According to r²SCAN on HSE06 geometries, a Na atom occupying a Ga lattice site in beta-Ga2O3 (#12) (charge -1, spin 1/2, on the Ga site with 6 O at a mean 2.00 Å, about C1 symmetry, nucleus: Ga with 4 O at 1.83 to 1.85 Å, 3.16 Å from the atom with the most spin) (remark: the isotropic part lacks core polarization; in a test radical the isotropic part was over 25% off the all-electron value) has an isotropic hyperfine parameter a(⁶⁹Ga) of -10.8 MHz and an anisotropic part (A∥ − a_iso)/2 of the ⁶⁹Ga hyperfine interaction of 0.42 MHz.

At the r²SCAN on HSE06 geometries level, a Ga-site vacancy in GaN (charge -1, spin 1, about Cs symmetry, nucleus: Ga with 4 N at 1.86 to 1.97 Å, 3.87 Å from the atom with the most spin) (remark: the isotropic part lacks core polarization; in a test radical the isotropic part was over 25% off the all-electron value) shows an isotropic hyperfine parameter a(⁶⁹Ga) of -12.1 MHz and an anisotropic part (A∥ − a_iso)/2 of the ⁶⁹Ga hyperfine interaction of 0.16 MHz.